polar o-HfO2 co-doped on the cation sublattice with Y (6.25%) and W (3.12%), cell and ions relaxed to zero stress, single Hf29Y2WO64 SQS cell
functional: DFT-HSE06
remark: not checked against measurements
ε∞ (mean): 4.44

tetragonal (P42/nmc) ZrO2 with V on 3.12% of the cation sites and N on 1.56% of the anion sites, stress-free, one quasi-random Zr31VO63N cell
functional: DFT-PBEsol
remark: not checked against measurements
ε∞ (mean): 5.70